{"formula": "MoW2S3Se3", "case": "2D sheet, +2.4% uniaxial strain in its plane, at right angles to a shortest lattice vector, other dimensions held", "xc": "HSE06@PBE", "remark": "doubtful", "ionization potential (IP) [eV]": 5.52}
{"formula": "Rb2PtCl4", "sg": "P4/mmm", "case": "+1% uniaxial strain along [110]", "xc": "PBE", "computed band gap [eV]": 1.94}